formula, symmetry, case, method, d(W–Si) of the most stretched bond at shear strain γ = 0% [Å], d(W–Si) of the most stretched bond at shear strain γ = 1.4% [Å], d(W–Si) of the most stretched bond at shear strain γ = 3.5% [Å], d(W–Si) of the most stretched bond at shear strain γ = 7% [Å], d(W–Si) of the most stretched bond at shear strain γ = 10.5% [Å], d(W–Si) of the most stretched bond at shear strain γ = 14% [Å]
Si2W, I4/mmm, "C11b crystal, shear plane (013), shear direction [100], cell otherwise free to relax", r2SCAN, 2.610, 2.627, 2.654, 2.705, 2.764, 2.835